[DFT (PBEsol)] rhombohedral AgFe2IO6 (R3): C44 = -0.29 GPa, largest on-site spin moment = 3.522 Bohr magnetons
[PET-OMat-S (machine-learned potential)] GaBiTe2 (R-3m): C44 = 30.64 GPa, VRH Poisson's ratio = 0.212, polycrystalline longitudinal sound velocity = 2.760 km s⁻¹, aggregate shear-wave velocity VS = 1.669 km s⁻¹, Debye temperature (elastic) = 173.5 K
[PET-OMAD-S (machine-learned potential)] trigonal ordered Sn0.5Ge0.5C2 (P3m1): C44 = 14.00 GPa, VRH Poisson's ratio = 0.357
[SevenNet-0 (machine-learned potential)] CuAg (P-6m2): C44 = 23.02 GPa, VRH Poisson's ratio = 0.390, polycrystalline longitudinal sound velocity = 3.779 km s⁻¹, aggregate shear-wave velocity VS = 1.607 km s⁻¹, Debye temperature (elastic) = 218.1 K